Computed values

Q: What does ωB97X-D3(BJ) give for gaseous Ta(O)H(OiPr)2⁻ (doublet, anion of: hydridodiisopropoxooxotantalum) (remark: the ion is at best metastable)?
A: The Hirshfeld spin density on the terminal O of the central Ta atom is 0.01, the Hirshfeld spin density on the terminal H of the central Ta atom is 0.04, the lowest Hirshfeld spin population on one isopropoxo ligand is 0.06 and the highest Hirshfeld spin population on one isopropoxo ligand is 0.08.